When N on O's site in amorphous In-Ga-Zn oxide (In:Ga:Zn = 2:3:1) (at an O site originally bonded to Ga at 1.86 Å, In at 2.05 Å, Ga at 2.23 Å, Fermi level at the conduction band minimum, against ½N2 and ½O2) is calculated with DFT-r2SCAN (remark: a learned potential made the glass; not checked against measurements, and a related check on crystals missed; one site in one model; may include the glass's own relaxation), the E_form, charge state +1 is 5.04 eV and the E_form, charge state -1 is 3.63 eV.